Calculated properties

Crystal  Space group  Case  Method  Remark  Result
rock-salt GaTe  Fm-3m  -  PBEsol+D3(BJ)  doubtful: it includes the strain energy of another functional's geometry  energy relative to the P63mc structure 10.19 meV/atom
orthorhombic Ni-Cu-Sn compound NiCuSn$_2$  Pnnm  -  WC  -  lowest optical phonon at the zone centre (negative if imaginary) 51.93 cm⁻¹
orthorhombic W-Mo compound WMo  Cmme  biaxial ε$_∥$ = +3%, (100) plane  revPBE  -  density of states within about 0.2 eV of the Fermi level 0.566 states/eV per atom; mean Fermi velocity 6.815 10⁵ m/s
tetragonal MgSr$_2$TeO$_6$  P4/mmm  at a pressure of 4 GPa  r2SCAN+D4  -  volume 12.4 Å³/atom
Sr2ZrTiO6  I4/m  -  DFT-r2SCAN  doubtful: it includes the strain energy of another functional's geometry  formation energy -3.55 eV/atom
monoclinic NaLaAl₂As₂  No. 6  -  PET-OMAD-S (machine-learned potential)  -  volume 23.9 Å³/atom
orthorhombic lithium cadmium tin sulfide Li$_2$CdSnS$_4$  Pmn2$_1$  -  mBJ  -  hole mass (harmonic mean over directions) 0.920 m_e
orthorhombic tantalum sulfide Ta$_2$S$_5$  Pmmn  -  DFT-PBEsol  doubtful  mean electronic relative permittivity 8.346; long-wavelength refractive index (mean over directions) 2.889
TaWCN  Pmm2  on the lattice of TaNbCN  DFT-r2SCAN  -  density of states within about 0.2 eV of the Fermi level 0.119 states/eV per atom
Mg3CdO4  Pm-3m  +2% biaxial strain in the (001) plane  BLYP  -  volume 11.7 Å³/atom
trigonal Au-Ag-In compound Au$_5$Ag$_6$In$_3$  P3m1  biaxial ε$_∥$ = -0.75%, (0001) plane  DFT-PBEsol  -  lattice constant a 2.968 Å; lattice constant c 32.80 Å; density 13.11 g/cm³; mean distance to the nearest neighbour 2.883 Å; shortest distance from Ag to its first shell of neighbours 2.843 Å; longest distance from Ag to its first shell of neighbours 2.979 Å
beta-NiZn  Pm$\bar{3}$m  -  WC  -  density of states within about 0.2 eV of the Fermi level 0.568 states/eV per atom; mean Fermi velocity 4.605 10⁵ m/s
Be2Si  Fm-3m  -0.5% biaxial strain in the (001) plane  DFT-PBEsol  -  density of states within about 0.2 eV of the Fermi level 0.139 states/eV per atom; energy relative to the unstrained cell 0.275 meV/atom; mean in-plane stress, positive in tension -0.616 GPa
Mg6HgTe7  R3m  on the lattice of Cd6HgTe7  DFT-PBE  -  electron effective mass 0.11 m_e
monoclinic indium aluminum nitride In$_3$AlN$_4$  Pc  biaxial ε$_∥$ = +2%, (001) plane  DFT-r2SCAN  -  volume 14.5 Å³/atom
monoclinic GeSi$_2$  C2/m  -  DFT-PBE  -  shortest distance from Si to its first shell of neighbours 2.358 Å; longest distance from Si to its first shell of neighbours 2.435 Å